DFT results

Calculations on one platinum atom incorporated on the silicon sublattice of NiSi at 2.5 Å below the Ni/Si-terminated (111) face (b < a < c setting) with BEEF-vdW on rescaled rev-vdW-DF2 geometries (remark: the same calculation in rev-vdW-DF2 missed its lab check on pure metals) yield a substitution energy (Pt taken from solid Pt, Si returned to solid Si) of 0.89 eV and a segregation energy (from the like site 4.9 Å deep, negative if this site is favored) of -0.33 eV. With BEEF-vdW on rescaled rev-vdW-DF2 geometries, we obtain for one carbon atom incorporated on the cobalt sublattice of CoAl at 2.1 Å below the Al/Co-terminated (110) face (C moves off-site on relaxation) (remark: the same calculation in rev-vdW-DF2 missed its lab check on pure metals) a substitution energy (C taken from gaseous CH4 minus 2 H2, Co returned to ferromagnetic solid Co) of 3.87 eV and a segregation energy (from the like site 4.1 Å deep, negative if this site is favored) of -1.53 eV.